DFT results

AuSr₂N (Cmcm, orthorhombic), neutral Au-site vacancy, Au-rich by r2SCAN → formation energy before geometry optimization 0.81 eV, change in total magnetic moment 0.0 μ_B
ordered Sn₀.₂₅Ge₀.₇₅ (P-4m2, tetragonal), neutral Sn-site vacancy, Sn-rich by r2SCAN → formation energy before geometry optimization 3.34 eV
ZnCa₂AsP (Cmc2₁, orthorhombic), neutral Zn-site vacancy, Zn-rich by r2SCAN → formation energy before geometry optimization 2.69 eV, change in total magnetic moment 0.0 μ_B
InGa7Sb8 (F-43m), neutral In vacancy, In-rich by r2SCAN+rVV10 → formation energy before geometry optimization 2.93 eV
V2Se3 (P21/m), neutral V vacancy, site 2e at 0.11 0.25 0.14, V-rich by r2SCAN → formation energy before geometry optimization 3.38 eV, change in total magnetic moment 4.2 μ_B
InGa7As8 (F-43m), neutral In vacancy, In-rich by r2SCAN → formation energy before geometry optimization 3.92 eV
rock-salt YTe (Fm-3m), neutral Te vacancy, Te-rich by r2SCAN+rVV10 → formation energy before geometry optimization 4.08 eV
Ti6C5 (C2/m), neutral Ti vacancy, site 8j at 0.24 0.18 0.25, Ti-rich by r2SCAN → formation energy before geometry optimization 7.46 eV, change in total magnetic moment 0.0 μ_B
NiLaC₂ (Amm2, orthorhombic), neutral La-site vacancy, La-rich by r2SCAN → formation energy before geometry optimization 3.74 eV, change in total magnetic moment 0.0 μ_B
MgEuSi (Pnma, orthorhombic), neutral Si-site vacancy, Si-rich by r2SCAN → formation energy before geometry optimization 2.29 eV, change in total magnetic moment 2 μ_B
chalcopyrite InAgS₂ (I-42d, tetragonal), neutral In-site vacancy, In-rich by r2SCAN → formation energy before geometry optimization 5.37 eV, change in total magnetic moment 1 μ_B
Al₂GaP₃ (Cc, monoclinic), neutral P-site vacancy, site 4a at 0.37 0.42 0.13, P-rich by r2SCAN → formation energy before geometry optimization 4.59 eV, change in total magnetic moment 1 μ_B